Relaxed structures from a DFT study of an N vacancy near the interface of pseudomorphic Al0.25Ga0.75N on GaN(0001)

They can include metastable forms and reference structures, such as a clean host or a free molecule. Learned potentials proposed many of the starting structures, and made any amorphous part.

A reaction's end (Al20Ga140H2N159, charge +1), relaxed in r2SCAN:
321
Lattice="12.7344 0 0 0 11.0283 0 0 0 25.7721" pbc="T T T"
N 0.002 1.839 0.714
N 3.187 1.835 0.669
N 6.372 1.837 0.711
N 9.554 1.836 0.668
N 1.593 4.592 0.716
N 4.781 4.592 0.714
N 7.963 4.593 0.712
N 11.148 4.593 0.715
N 0.003 7.35 0.671
N 3.185 7.352 0.713
N 6.371 7.351 0.667
N 9.554 7.352 0.715
N 1.595 10.105 0.714
N 4.776 10.104 0.712
N 7.964 10.106 0.714
N 11.144 10.106 0.716
Ga 1.598 0.918 1.331
Ga 4.776 0.917 1.329
Ga 7.968 0.919 1.333
Ga 11.14 0.92 1.335
Ga 0.003 3.674 1.347
Ga 3.188 3.667 1.332
Ga 6.374 3.673 1.34
Ga 9.555 3.668 1.334
Ga 1.589 6.434 1.335
Ga 4.784 6.436 1.33
Ga 7.957 6.434 1.334
Ga 11.15 6.434 1.336
Ga 0.002 9.182 1.336
Ga 3.186 9.188 1.345
Ga 6.371 9.182 1.333
Ga 9.554 9.188 1.347
N 1.595 0.912 3.289
N 4.784 0.91 3.286
N 7.97 0.915 3.292
N 11.147 0.916 3.295
N 0.007 3.672 3.304
N 3.192 3.667 3.294
N 6.38 3.67 3.293
N 9.56 3.67 3.294
N 1.595 6.43 3.297
N 4.783 6.435 3.288
N 7.964 6.431 3.292
N 11.15 6.43 3.297
N 0.004 9.183 3.297
N 3.188 9.185 3.301
N 6.374 9.183 3.292
N 9.557 9.187 3.302
Ga 0.006 1.831 3.923
Ga 3.192 1.822 3.91
Ga 6.376 1.831 3.918
Ga 9.558 1.833 3.929
Ga 1.6 4.59 3.919
Ga 4.792 4.595 3.905
Ga 7.97 4.592 3.921
Ga 11.148 4.592 3.925
Ga 0.005 7.348 3.931
Ga 3.19 7.347 3.923
Ga 6.374 7.348 3.927
Ga 9.556 7.348 3.926
Ga 1.596 10.103 3.926
Ga 4.783 10.101 3.923
Ga 7.964 10.105 3.925
Ga 11.148 10.106 3.928
N 0.01 1.833 5.888
N 3.197 1.808 5.863
N 6.379 1.829 5.878
N 9.562 1.833 5.888
N 1.611 4.584 5.89
N 4.806 4.596 5.86
N 7.976 4.591 5.881
N 11.156 4.591 5.89
N 0.009 7.345 5.895
N 3.189 7.343 5.889
N 6.375 7.345 5.885
N 9.559 7.348 5.887
N 1.599 10.101 5.888
N 4.783 10.092 5.883
N 7.966 10.103 5.884
N 11.151 10.107 5.889
Ga 3.23 3.648 6.443
Ga 1.6 0.91 6.511
Ga 4.793 0.901 6.504
Ga 7.97 0.912 6.514
Ga 11.152 0.915 6.521
Ga 0.009 3.669 6.503
Ga 6.388 3.667 6.503
Ga 9.562 3.67 6.515
Ga 1.6 6.427 6.506
Ga 4.785 6.427 6.51
Ga 7.967 6.428 6.515
Ga 11.146 6.43 6.519
Ga 0.006 9.187 6.518
Ga 3.19 9.182 6.52
Ga 6.377 9.181 6.515
Ga 9.557 9.187 6.518
N 3.271 3.622 8.381
N 1.598 0.915 8.476
N 4.799 0.89 8.463
N 7.974 0.913 8.473
N 11.16 0.926 8.484
N 0.028 3.682 8.497
N 6.397 3.663 8.464
N 9.571 3.674 8.473
N 1.595 6.401 8.501
N 4.774 6.425 8.474
N 7.964 6.429 8.475
N 11.144 6.433 8.48
N 0.006 9.184 8.477
N 3.182 9.171 8.488
N 6.376 9.178 8.473
N 9.558 9.191 8.479
Ga 1.69 4.533 8.932
Ga 0.015 1.841 9.117
Ga 3.213 1.804 9.076
Ga 6.382 1.825 9.102
Ga 9.559 1.838 9.109
Ga 4.813 4.584 9.077
Ga 7.976 4.593 9.103
Ga 11.147 4.603 9.111
Ga 3.183 7.333 9.118
Ga 6.371 7.344 9.107
Ga 12.728 7.35 9.111
Ga 9.549 7.354 9.112
Ga 1.593 10.104 9.113
Ga 4.785 10.087 9.105
Ga 7.962 10.105 9.11
Ga 11.148 10.113 9.109
H 2.183 4.22 10.559
N 3.213 1.784 11.038
N 4.814 4.596 11.042
N 6.37 1.827 11.062
N 0.021 1.907 11.085
N 9.546 1.851 11.066
N 7.949 4.607 11.061
N 11.074 4.623 11.067
N 3.126 7.301 11.085
N 6.343 7.346 11.062
N 9.527 7.368 11.07
N 12.674 7.416 11.064
N 1.578 10.124 11.073
N 4.77 10.077 11.064
N 7.946 10.112 11.068
N 11.13 10.15 11.068
H 0.888 5.02 11.63
Ga 1.598 0.933 11.717
Ga 4.798 0.879 11.707
Ga 7.961 0.916 11.71
Ga 11.132 0.946 11.718
Ga 3.32 3.585 11.661
Ga 6.389 3.665 11.696
Ga 9.505 3.68 11.718
Ga 4.761 6.426 11.715
Ga 7.939 6.441 11.71
Ga 11.106 6.461 11.722
Ga 3.169 9.189 11.703
Ga 6.366 9.177 11.712
Ga 9.54 9.207 11.701
Ga 12.704 9.242 11.721
Ga 12.563 3.689 11.802
Ga 1.488 6.589 11.816
N 3.147 3.658 13.598
N 6.35 3.679 13.639
N 3.174 9.197 13.645
N 9.541 9.2 13.646
N 1.611 0.945 13.668
N 4.735 0.943 13.661
N 7.982 0.943 13.668
N 11.102 0.95 13.672
N 9.532 3.65 13.674
N 12.697 3.674 13.705
N 1.545 6.492 13.732
N 4.791 6.457 13.668
N 7.915 6.457 13.668
N 11.161 6.462 13.678
N 6.357 9.159 13.669
N 12.719 9.171 13.677
Al 3.17 1.843 14.264
Ga 6.36 1.842 14.29
Al 9.538 1.847 14.284
Ga 12.723 1.828 14.318
Ga 1.567 4.612 14.292
Ga 4.761 4.604 14.279
Ga 7.939 4.604 14.297
Ga 11.103 4.616 14.327
Ga 3.188 7.372 14.317
Al 6.357 7.358 14.279
Ga 9.532 7.365 14.296
Al 12.701 7.38 14.315
Ga 1.583 10.116 14.298
Ga 4.768 10.116 14.293
Ga 7.948 10.116 14.293
Ga 11.125 10.122 14.3
N 9.542 1.846 16.172
N 3.175 1.853 16.152
N 6.359 1.88 16.24
N 1.552 4.584 16.237
N 4.79 4.58 16.229
N 7.915 4.584 16.245
N 6.356 7.357 16.168
N 9.538 7.396 16.247
N 12.717 7.364 16.192
N 1.616 10.099 16.247
N 4.735 10.099 16.242
N 7.98 10.098 16.244
N 11.101 10.1 16.249
N 12.726 1.876 16.258
N 11.157 4.588 16.264
N 3.178 7.397 16.258
Ga 4.76 0.931 16.849
Al 6.354 3.681 16.845
Ga 1.595 0.93 16.858
Ga 7.956 0.928 16.855
Ga 11.124 0.929 16.864
Ga 3.173 3.676 16.856
Ga 9.534 3.673 16.864
Al 12.724 3.683 16.854
Ga 1.575 6.446 16.859
Ga 4.775 6.44 16.857
Ga 7.941 6.443 16.857
Ga 11.132 6.448 16.872
Al 3.177 9.2 16.857
Ga 6.358 9.189 16.854
Al 9.54 9.198 16.853
Ga 12.724 9.198 16.866
N 6.358 3.681 18.733
N 12.728 3.682 18.739
N 3.177 9.196 18.742
N 9.544 9.195 18.74
N 1.622 0.944 18.807
N 4.735 0.944 18.802
N 7.985 0.943 18.806
N 11.103 0.943 18.813
N 3.176 3.643 18.805
N 9.542 3.642 18.812
N 1.552 6.456 18.808
N 4.803 6.454 18.806
N 7.919 6.457 18.808
N 11.167 6.458 18.818
N 6.36 9.156 18.806
N 12.729 9.16 18.814
Al 3.179 1.843 19.416
Ga 6.36 1.85 19.414
Al 9.543 1.842 19.418
Ga 12.73 1.85 19.418
Ga 1.58 4.596 19.419
Ga 4.775 4.595 19.418
Ga 7.944 4.596 19.417
Ga 11.141 4.596 19.42
Ga 3.178 7.363 19.417
Al 6.361 7.356 19.415
Ga 9.542 7.365 19.422
Al 12.729 7.358 19.418
Ga 1.593 10.112 19.421
Ga 4.764 10.112 19.416
Ga 7.958 10.11 19.416
Ga 11.129 10.111 19.421
N 3.181 1.841 21.301
N 9.547 1.84 21.303
N 6.364 7.355 21.3
N 12.732 7.355 21.303
N 6.364 1.879 21.368
N 12.732 1.879 21.371
N 1.556 4.578 21.372
N 4.805 4.578 21.37
N 7.922 4.579 21.371
N 11.172 4.578 21.373
N 3.181 7.392 21.37
N 9.547 7.393 21.374
N 1.622 10.094 21.373
N 4.74 10.094 21.369
N 7.989 10.093 21.37
N 11.106 10.093 21.374
Ga 1.596 0.926 21.978
Ga 4.766 0.925 21.976
Ga 7.962 0.925 21.976
Ga 11.133 0.925 21.977
Ga 3.18 3.671 21.978
Al 6.364 3.678 21.977
Ga 9.547 3.671 21.977
Al 12.731 3.678 21.978
Ga 1.582 6.439 21.978
Ga 4.779 6.439 21.976
Ga 7.949 6.439 21.977
Ga 11.146 6.439 21.978
Al 3.181 9.193 21.976
Ga 6.364 9.185 21.976
Al 9.547 9.193 21.979
Ga 12.731 9.185 21.978
N 1.626 0.94 23.932
N 4.74 0.939 23.931
N 7.994 0.939 23.93
N 11.108 0.939 23.932
N 3.183 3.636 23.932
N 9.551 3.636 23.931
N 0 3.677 23.87
N 6.367 3.676 23.868
N 1.557 6.453 23.933
N 4.81 6.454 23.931
N 7.924 6.454 23.931
N 11.177 6.454 23.933
N -0.001 9.15 23.933
N 3.183 9.19 23.867
N 6.367 9.15 23.93
N 9.55 9.191 23.87
Ga 0 1.843 24.533
Al 3.184 1.838 24.541
Ga 6.368 1.842 24.53
Al 9.551 1.838 24.541
Ga 1.588 4.593 24.534
Ga 4.78 4.593 24.532
Ga 7.956 4.593 24.532
Ga 11.146 4.593 24.533
Al 0 7.352 24.543
Ga 3.183 7.357 24.532
Al 6.368 7.352 24.54
Ga 9.551 7.357 24.533
Ga 1.595 10.106 24.532
Ga 4.772 10.106 24.531
Ga 7.963 10.107 24.533
Ga 11.139 10.107 24.534

A reaction's end (Al20Ga140H2N159, charge +1), relaxed in HSE06:
321
Lattice="12.7344 0 0 0 11.0283 0 0 0 25.7721" pbc="T T T"
N -0.001 1.839 0.715
N 3.186 1.838 0.67
N 6.369 1.839 0.711
N 9.549 1.836 0.667
N 1.59 4.593 0.717
N 4.778 4.592 0.714
N 7.957 4.594 0.711
N 11.144 4.592 0.714
N 0.001 7.351 0.67
N 3.184 7.354 0.714
N 6.37 7.353 0.667
N 9.55 7.354 0.711
N 1.594 10.107 0.708
N 4.776 10.108 0.711
N 7.962 10.107 0.713
N 11.139 10.106 0.711
Ga 1.598 0.919 1.323
Ga 4.774 0.92 1.328
Ga 7.963 0.92 1.332
Ga 11.134 0.919 1.326
Ga -0.001 3.675 1.343
Ga 3.185 3.67 1.33
Ga 6.37 3.674 1.341
Ga 9.548 3.668 1.327
Ga 1.588 6.436 1.33
Ga 4.785 6.436 1.324
Ga 7.955 6.435 1.331
Ga 11.145 6.436 1.324
Ga 0 9.187 1.326
Ga 3.186 9.193 1.338
Ga 6.369 9.184 1.331
Ga 9.55 9.189 1.344
N 1.596 0.914 3.283
N 4.779 0.918 3.288
N 7.96 0.918 3.293
N 11.134 0.915 3.285
N -0.001 3.674 3.307
N 3.185 3.673 3.298
N 6.371 3.673 3.297
N 9.546 3.67 3.287
N 1.592 6.434 3.298
N 4.785 6.435 3.284
N 7.959 6.432 3.292
N 11.141 6.435 3.284
N 0 9.192 3.286
N 3.187 9.195 3.293
N 6.369 9.187 3.292
N 9.55 9.188 3.3
Ga 3.186 1.827 3.911
Ga 6.369 1.836 3.925
Ga 9.549 1.836 3.925
Ga 12.732 1.821 3.901
Ga 1.594 4.594 3.916
Ga 4.785 4.599 3.908
Ga 7.96 4.595 3.923
Ga 11.13 4.598 3.905
Ga 3.198 7.358 3.901
Ga 6.373 7.353 3.926
Ga 9.55 7.351 3.924
Ga 12.726 7.358 3.908
Ga 1.593 10.106 3.918
Ga 4.781 10.11 3.922
Ga 7.959 10.109 3.926
Ga 11.141 10.107 3.921
N 3.187 1.822 5.872
N 6.368 1.839 5.887
N 9.55 1.836 5.887
N 12.731 1.808 5.859
N 1.592 4.594 5.912
N 4.789 4.601 5.871
N 7.958 4.595 5.885
N 11.124 4.598 5.865
N 9.554 7.348 5.887
N 3.207 7.366 5.859
N 6.374 7.352 5.887
N 12.722 7.362 5.867
N 1.595 10.104 5.882
N 4.782 10.111 5.884
N 7.961 10.108 5.887
N 11.14 10.105 5.884
Ga 12.689 3.64 6.432
Ga 1.601 6.487 6.434
Ga 1.592 0.912 6.509
Ga 4.782 0.914 6.52
Ga 7.958 0.916 6.52
Ga 11.135 0.908 6.515
Ga 3.224 3.653 6.45
Ga 6.373 3.675 6.52
Ga 9.54 3.672 6.514
Ga 4.785 6.436 6.511
Ga 7.963 6.431 6.52
Ga 11.143 6.431 6.513
Ga 3.193 9.198 6.514
Ga 6.371 9.19 6.519
Ga 9.549 9.186 6.519
Ga 12.732 9.197 6.512
N 12.703 3.634 8.402
N 3.201 3.667 8.446
N 1.614 6.476 8.402
N 1.593 0.918 8.471
N 4.768 0.926 8.481
N 7.955 0.917 8.479
N 11.14 0.912 8.477
N 6.359 3.679 8.483
N 9.544 3.67 8.478
N 4.78 6.433 8.472
N 7.965 6.43 8.48
N 11.158 6.423 8.481
N 0.004 9.192 8.476
N 3.188 9.193 8.479
N 6.367 9.192 8.479
N 9.553 9.183 8.482
Ga 1.583 4.597 8.623
Ga -0.001 1.819 9.101
Ga 3.176 1.834 9.122
Ga 6.365 1.838 9.117
Ga 9.545 1.83 9.113
Ga 4.776 4.606 9.124
Ga 7.954 4.595 9.118
Ga 11.128 4.576 9.104
Ga 9.557 7.345 9.116
Ga 0.012 7.365 9.104
Ga 3.201 7.357 9.103
Ga 6.375 7.355 9.112
Ga 1.597 10.109 9.113
Ga 4.781 10.116 9.116
Ga 7.959 10.107 9.116
Ga 11.142 10.104 9.114
H 0.245 5.361 9.99
H 0.797 5.05 10.425
N 0.005 1.833 11.066
N 6.362 1.839 11.073
N 9.55 1.832 11.069
N 3.16 1.883 11.072
N 4.732 4.598 11.076
N 7.953 4.593 11.076
N 11.162 4.568 11.086
N 0.044 7.335 11.083
N 3.191 7.347 11.068
N 9.569 7.337 11.075
N 6.371 7.354 11.067
N 1.594 10.114 11.073
N 4.775 10.127 11.074
N 7.961 10.107 11.073
N 11.154 10.099 11.073
Ga 1.602 0.921 11.721
Ga 4.761 0.947 11.717
Ga 7.954 0.917 11.716
Ga 11.129 0.905 11.718
Ga 3.069 3.749 11.729
Ga 6.343 3.676 11.705
Ga 9.536 3.663 11.723
Ga 4.789 6.433 11.719
Ga 7.962 6.434 11.716
Ga 11.16 6.425 11.725
Ga 0.01 9.19 11.726
Ga 3.191 9.205 11.707
Ga 6.366 9.194 11.715
Ga 9.552 9.182 11.704
Ga 12.687 3.601 11.804
Ga 1.643 6.485 11.814
N 6.36 3.679 13.649
N 9.551 9.189 13.649
N 1.619 0.936 13.677
N 4.739 0.942 13.673
N 7.987 0.938 13.673
N 11.113 0.936 13.674
N 3.175 3.647 13.695
N 9.548 3.641 13.678
N 12.728 3.67 13.704
N 11.178 6.448 13.68
N 1.568 6.458 13.729
N 4.806 6.453 13.676
N 7.93 6.451 13.672
N 0.001 9.155 13.68
N 3.184 9.19 13.65
N 6.366 9.158 13.672
Ga -0.001 1.816 14.326
Al 3.182 1.841 14.287
Ga 6.364 1.842 14.296
Al 9.547 1.837 14.285
Ga 1.597 4.591 14.331
Ga 4.775 4.596 14.301
Ga 7.95 4.595 14.296
Ga 11.126 4.601 14.321
Ga 3.206 7.366 14.325
Al 6.371 7.355 14.282
Ga 9.549 7.355 14.298
Al 12.724 7.36 14.305
Ga 1.596 10.107 14.304
Ga 4.776 10.115 14.295
Ga 7.96 10.109 14.295
Ga 11.137 10.106 14.3
N 3.181 1.839 16.178
N 9.55 1.838 16.175
N 6.366 1.874 16.247
N 7.926 4.578 16.248
N 6.367 7.353 16.173
N 9.551 7.387 16.249
N 12.731 7.354 16.189
N 4.744 10.094 16.248
N 7.989 10.092 16.247
N 12.733 1.869 16.265
N 1.558 4.579 16.271
N 4.804 4.58 16.253
N 11.168 4.579 16.263
N 3.187 7.39 16.265
N 1.622 10.092 16.254
N 11.111 10.092 16.25
Ga 1.602 0.922 16.868
Ga 4.768 0.925 16.858
Ga 7.964 0.923 16.856
Ga 11.129 0.921 16.866
Ga 3.185 3.667 16.866
Al 6.365 3.676 16.854
Ga 9.544 3.666 16.863
Al 12.73 3.675 16.865
Ga 1.584 6.441 16.87
Ga 4.788 6.437 16.865
Ga 7.95 6.438 16.857
Ga 11.146 6.44 16.869
Al 3.185 9.195 16.861
Ga 6.367 9.183 16.856
Al 9.549 9.19 16.853
Ga 12.733 9.186 16.865
N 6.366 3.676 18.742
N 3.183 9.192 18.748
N 9.55 9.19 18.742
N 1.624 0.938 18.818
N 4.742 0.938 18.811
N 7.99 0.938 18.809
N 11.108 0.937 18.816
N 3.183 3.639 18.817
N 9.548 3.638 18.814
N 12.732 3.676 18.751
N 1.559 6.453 18.819
N 4.808 6.452 18.816
N 7.926 6.452 18.811
N 11.174 6.452 18.818
N -0.001 9.154 18.816
N 6.366 9.153 18.809
Al 3.184 1.838 19.42
Ga 6.367 1.846 19.417
Al 9.548 1.838 19.418
Ga 12.733 1.845 19.422
Ga 1.584 4.591 19.422
Ga 4.782 4.591 19.421
Ga 7.95 4.592 19.418
Ga 11.146 4.591 19.422
Al -0.001 7.353 19.421
Ga 3.185 7.361 19.421
Al 6.368 7.353 19.417
Ga 9.549 7.361 19.42
Ga 1.598 10.106 19.423
Ga 4.77 10.107 19.419
Ga 7.965 10.106 19.416
Ga 11.133 10.105 19.421
N 3.184 1.838 21.306
N 9.55 1.838 21.305
N 0 7.352 21.308
N 6.367 7.353 21.304
N -0.001 1.875 21.376
N 6.367 1.875 21.372
N 1.559 4.576 21.377
N 4.807 4.577 21.375
N 7.926 4.577 21.373
N 11.174 4.576 21.376
N 3.184 7.389 21.376
N 9.55 7.389 21.374
N 1.624 10.091 21.377
N 4.744 10.091 21.374
N 7.991 10.091 21.371
N 11.109 10.09 21.375
Ga 1.599 0.924 21.978
Ga 4.768 0.923 21.976
Ga 7.966 0.923 21.975
Ga 11.134 0.923 21.977
Al -0.001 3.676 21.979
Ga 3.183 3.667 21.977
Al 6.367 3.676 21.977
Ga 9.549 3.667 21.977
Ga 1.584 6.437 21.978
Ga 4.784 6.438 21.977
Ga 7.951 6.437 21.976
Ga 11.149 6.438 21.978
Ga -0.001 9.181 21.977
Al 3.184 9.19 21.978
Ga 6.368 9.182 21.975
Al 9.549 9.19 21.977
N 1.626 0.939 23.934
N 4.742 0.939 23.932
N 7.993 0.938 23.931
N 11.108 0.938 23.933
N 3.183 3.636 23.934
N 9.55 3.636 23.932
N 0 3.676 23.872
N 6.367 3.675 23.87
N 1.558 6.452 23.934
N 4.81 6.452 23.933
N 7.925 6.452 23.931
N 11.176 6.452 23.934
N -0.001 9.15 23.933
N 3.185 9.189 23.87
N 6.368 9.15 23.931
N 9.55 9.19 23.869
Ga -0.001 1.843 24.53
Al 3.185 1.838 24.54
Ga 6.368 1.842 24.529
Al 9.549 1.837 24.539
Ga 1.588 4.592 24.532
Ga 4.78 4.592 24.53
Ga 7.954 4.593 24.529
Ga 11.146 4.591 24.53
Al 0 7.352 24.54
Ga 3.184 7.357 24.53
Al 6.369 7.352 24.539
Ga 9.55 7.357 24.529
Ga 1.596 10.106 24.527
Ga 4.773 10.106 24.529
Ga 7.963 10.107 24.531
Ga 11.137 10.105 24.529

A reaction's end (Al20Ga140H2N159, charge +1), relaxed in HSE06:
321
Lattice="12.7344 0 0 0 11.0283 0 0 0 25.7721" pbc="T T T"
N 3.179 1.836 0.67
N 6.361 1.837 0.713
N 9.544 1.834 0.666
N 12.729 1.836 0.714
N 1.585 4.591 0.716
N 4.771 4.591 0.715
N 7.949 4.591 0.712
N 11.138 4.591 0.713
N 6.361 7.349 0.67
N 12.731 7.349 0.669
N 3.179 7.351 0.716
N 9.545 7.352 0.712
N 1.59 10.103 0.713
N 4.768 10.105 0.715
N 7.955 10.105 0.713
N 11.136 10.102 0.711
Ga 1.593 0.916 1.329
Ga 4.766 0.918 1.333
Ga 7.957 0.918 1.332
Ga 11.13 0.916 1.327
Ga 3.178 3.667 1.333
Ga 6.361 3.672 1.346
Ga 9.542 3.666 1.327
Ga 12.728 3.672 1.343
Ga 1.582 6.433 1.333
Ga 4.775 6.433 1.335
Ga 7.948 6.433 1.332
Ga 11.141 6.435 1.328
Ga 3.179 9.187 1.348
Ga 6.362 9.182 1.334
Ga 9.545 9.187 1.345
Ga 12.729 9.181 1.332
N 1.589 0.91 3.288
N 4.764 0.914 3.294
N 7.949 0.914 3.291
N 11.127 0.909 3.285
N 3.174 3.668 3.296
N 6.354 3.67 3.301
N 9.534 3.666 3.284
N 12.722 3.668 3.301
N 1.582 6.428 3.296
N 4.768 6.429 3.296
N 7.947 6.429 3.292
N 11.135 6.434 3.287
N 3.176 9.184 3.305
N 6.358 9.183 3.295
N 9.54 9.184 3.299
N 12.727 9.182 3.293
Ga 3.175 1.831 3.925
Ga 6.357 1.831 3.925
Ga 9.539 1.831 3.92
Ga 12.723 1.819 3.904
Ga 1.582 4.589 3.918
Ga 4.765 4.591 3.924
Ga 7.947 4.591 3.92
Ga 11.121 4.594 3.904
Ga 3.176 7.346 3.926
Ga 6.359 7.348 3.929
Ga 9.54 7.346 3.922
Ga 12.725 7.347 3.925
Ga 1.583 10.102 3.925
Ga 4.768 10.105 3.927
Ga 7.949 10.104 3.924
Ga 11.134 10.1 3.921
N 3.171 1.832 5.889
N 6.353 1.831 5.887
N 9.537 1.828 5.879
N 12.718 1.806 5.86
N 1.571 4.583 5.89
N 4.759 4.59 5.89
N 7.939 4.59 5.881
N 11.108 4.595 5.859
N 3.172 7.344 5.893
N 6.356 7.348 5.889
N 9.539 7.344 5.883
N 12.725 7.343 5.889
N 1.581 10.1 5.888
N 4.765 10.106 5.89
N 7.948 10.102 5.885
N 11.133 10.092 5.883
Ga 12.683 3.646 6.44
Ga 1.579 0.909 6.511
Ga 4.764 0.914 6.52
Ga 7.944 0.911 6.514
Ga 11.123 0.9 6.504
Ga 3.173 3.667 6.501
Ga 6.353 3.669 6.514
Ga 9.527 3.666 6.502
Ga 1.581 6.428 6.503
Ga 4.768 6.429 6.519
Ga 7.948 6.427 6.514
Ga 11.129 6.426 6.509
Ga 3.175 9.186 6.518
Ga 6.357 9.186 6.518
Ga 9.537 9.18 6.514
Ga 12.725 9.181 6.519
N 12.643 3.62 8.381
N 1.583 0.915 8.477
N 4.755 0.925 8.486
N 7.941 0.912 8.474
N 11.117 0.89 8.464
N 3.152 3.682 8.493
N 6.344 3.673 8.477
N 9.518 3.662 8.462
N 1.585 6.402 8.498
N 4.77 6.432 8.482
N 7.952 6.428 8.475
N 11.14 6.424 8.475
N -0.001 9.171 8.486
N 3.175 9.183 8.482
N 6.356 9.19 8.478
N 9.539 9.177 8.477
Ga 1.492 4.534 8.917
Ga 3.166 1.843 9.116
Ga 6.357 1.836 9.111
Ga 9.534 1.825 9.099
Ga 12.703 1.803 9.078
Ga 4.765 4.601 9.111
Ga 7.941 4.592 9.103
Ga 11.101 4.583 9.076
Ga 3.186 7.347 9.114
Ga 9.545 7.342 9.109
Ga 12.732 7.334 9.116
Ga 6.367 7.355 9.11
Ga 1.586 10.104 9.113
Ga 4.77 10.112 9.109
Ga 7.951 10.104 9.11
Ga 11.132 10.087 9.105
H 1.01 4.225 10.553
N 12.706 1.782 11.044
N 11.099 4.596 11.043
N 6.37 1.848 11.073
N 9.548 1.829 11.058
N 3.162 1.91 11.083
N 4.835 4.621 11.07
N 7.971 4.606 11.063
N 0.056 7.304 11.082
N 9.573 7.343 11.07
N 3.238 7.408 11.072
N 6.388 7.369 11.067
N 1.599 10.124 11.076
N 4.791 10.148 11.07
N 7.966 10.111 11.07
N 11.151 10.078 11.066
Ga 1.589 0.933 11.719
Ga 4.782 0.944 11.72
Ga 7.959 0.916 11.711
Ga 11.116 0.88 11.707
Ga 12.593 3.586 11.65
Ga 6.411 3.681 11.706
Ga 9.528 3.663 11.707
H 2.285 5.007 11.666
Ga 7.973 6.441 11.711
Ga 11.158 6.426 11.716
Ga 4.813 6.458 11.723
Ga 0.013 9.188 11.716
Ga 3.212 9.242 11.709
Ga 6.377 9.203 11.713
Ga 9.551 9.178 11.702
Ga 3.359 3.681 11.823
Ga 1.687 6.593 11.825
N 0.041 3.697 13.572
N 9.561 9.195 13.648
N 1.635 0.946 13.672
N 4.756 0.948 13.675
N 7.998 0.943 13.67
N 11.124 0.944 13.663
N 3.226 3.639 13.735
N 9.57 3.646 13.664
N 6.387 3.685 13.653
N 1.58 6.493 13.737
N 4.82 6.461 13.681
N 7.943 6.456 13.67
N 11.19 6.457 13.67
N 0.01 9.163 13.672
N 3.198 9.207 13.654
N 6.377 9.165 13.672
Ga 0.015 1.848 14.28
Al 3.199 1.829 14.307
Ga 6.382 1.848 14.3
Al 9.56 1.842 14.276
Ga 1.617 4.612 14.293
Ga 4.82 4.615 14.332
Ga 7.979 4.603 14.299
Ga 11.163 4.604 14.279
Ga 3.222 7.383 14.333
Al 6.387 7.364 14.283
Ga 9.561 7.36 14.295
Al 12.733 7.372 14.306
Ga 1.603 10.116 14.3
Ga 4.792 10.121 14.302
Ga 7.972 10.115 14.295
Ga 11.148 10.115 14.295
N 3.193 1.839 16.188
N 9.561 1.844 16.167
N 0.01 1.887 16.23
N 1.571 4.584 16.239
N 7.943 4.583 16.248
N 11.191 4.58 16.23
N 0.005 7.362 16.187
N 6.38 7.359 16.174
N 9.562 7.392 16.246
N 1.63 10.099 16.25
N 8 10.098 16.247
N 11.122 10.1 16.245
N 6.378 1.88 16.25
N 4.823 4.588 16.269
N 3.201 7.399 16.27
N 4.756 10.1 16.252
Ga 1.604 0.93 16.86
Ga 4.782 0.928 16.867
Ga 7.977 0.928 16.856
Ga 11.144 0.932 16.851
Al 0.012 3.683 16.852
Ga 3.195 3.673 16.86
Al 6.385 3.68 16.862
Ga 9.566 3.672 16.851
Ga 1.594 6.446 16.86
Ga 4.801 6.449 16.875
Ga 7.963 6.444 16.859
Ga 11.157 6.44 16.858
Ga 0.007 9.192 16.864
Al 3.194 9.204 16.863
Ga 6.379 9.188 16.86
Al 9.56 9.196 16.851
N 0.008 3.681 18.738
N 6.377 3.679 18.747
N 3.189 9.198 18.748
N 9.558 9.194 18.739
N 1.628 0.943 18.81
N 4.751 0.942 18.816
N 7.999 0.942 18.808
N 11.118 0.943 18.803
N 3.19 3.644 18.811
N 9.561 3.643 18.804
N 1.566 6.455 18.81
N 4.816 6.458 18.82
N 7.934 6.456 18.81
N 11.181 6.453 18.808
N 0.006 9.158 18.813
N 6.374 9.157 18.811
Al 3.189 1.842 19.417
Ga 6.376 1.849 19.421
Al 9.558 1.842 19.413
Ga 0.005 1.851 19.419
Ga 1.591 4.595 19.42
Ga 4.79 4.594 19.421
Ga 7.962 4.595 19.418
Ga 11.157 4.594 19.419
Al 0.006 7.355 19.415
Ga 3.189 7.366 19.421
Al 6.376 7.357 19.421
Ga 9.558 7.364 19.418
Ga 1.604 10.111 19.422
Ga 4.776 10.11 19.423
Ga 7.973 10.109 19.417
Ga 11.141 10.111 19.417
N 3.186 1.84 21.303
N 9.554 1.84 21.3
N 0.003 7.354 21.302
N 6.371 7.354 21.306
N 0.003 1.878 21.372
N 6.371 1.877 21.374
N 1.562 4.578 21.373
N 4.811 4.578 21.374
N 7.931 4.578 21.372
N 11.178 4.578 21.372
N 3.186 7.391 21.375
N 9.555 7.391 21.372
N 1.627 10.093 21.375
N 4.746 10.092 21.376
N 7.994 10.092 21.372
N 11.113 10.093 21.371
Ga 1.602 0.926 21.978
Ga 4.77 0.925 21.978
Ga 7.97 0.925 21.976
Ga 11.137 0.925 21.976
Al 0.002 3.678 21.979
Ga 3.186 3.669 21.978
Al 6.37 3.678 21.978
Ga 9.554 3.668 21.977
Ga 1.586 6.439 21.978
Ga 4.786 6.439 21.978
Ga 7.955 6.439 21.977
Ga 11.153 6.439 21.976
Ga 0.002 9.183 21.976
Al 3.186 9.192 21.98
Ga 6.37 9.184 21.979
Al 9.553 9.192 21.977
N 1.625 0.938 23.933
N 4.74 0.938 23.933
N 7.992 0.938 23.931
N 11.107 0.938 23.931
N 3.182 3.636 23.933
N 9.549 3.636 23.931
N -0.001 3.675 23.87
N 6.365 3.676 23.87
N 1.557 6.452 23.933
N 4.808 6.452 23.933
N 7.923 6.452 23.932
N 11.176 6.452 23.931
N -0.001 9.149 23.931
N 3.183 9.189 23.871
N 6.366 9.15 23.933
N 9.549 9.19 23.868
Al 3.183 1.837 24.542
Ga 6.366 1.842 24.532
Al 9.549 1.836 24.539
Ga 12.733 1.842 24.532
Ga 1.586 4.592 24.533
Ga 4.778 4.592 24.533
Ga 7.952 4.592 24.531
Ga 11.145 4.592 24.531
Al -0.001 7.351 24.541
Ga 3.182 7.356 24.534
Al 6.365 7.352 24.542
Ga 9.549 7.357 24.531
Ga 1.595 10.105 24.532
Ga 4.77 10.106 24.533
Ga 7.962 10.106 24.532
Ga 11.137 10.105 24.53
